Computed values

[r2SCAN+rVV10] one H2 molecule on free-standing graphene with a six-atom hole (one ring), dissociated and chemisorbed (remark: one such state, which may not be the lowest): distance of its centre of mass from the sheet's mid-plane = 0.00 Å, lateral distance of its centre of mass from the defect's centre = 1.53 Å, Bader charge of the molecule's atoms together = 0.15 e, shortest distance from the molecule's H to the sheet's C = 1.08 Å, H-H distance between the molecule's formerly bonded atoms = 1.886 Å, largest displacement of an atom of the sheet = 0.05 Å
[r2SCAN+rVV10] one CH4 molecule on free-standing pristine hexagonal bilayer SiO2, in its well within the opening: distance of its centre of mass from the sheet's mid-plane = 0.23 Å, Bader charge of the molecule = -0.01 e, shortest distance from the molecule's H to the sheet's O = 2.31 Å, shortest distance from the molecule's H to the sheet's Si = 2.68 Å, longest C-H bond length in the molecule = 1.089 Å, widening of the opening (mean in-plane move of the nearest atoms away from the guest) = 0.04 Å
[r2SCAN+rVV10] single H₂ molecule on free-standing 1L h-BN with a triangular N-centred four-atom vacancy whose 6 edge atoms are replaced by O, in the physisorbed state: distance of its centre of mass from the sheet's mid-plane = 2.08 Å, lateral distance of its centre of mass from the defect's centre = 0.06 Å, acute angle between the molecule's axis and the sheet's normal = 8 degrees, Bader charge of the molecule = 0.00 e, shortest distance from the molecule's H to the sheet's O = 3.00 Å, shortest distance from the molecule's H to the sheet's B = 3.33 Å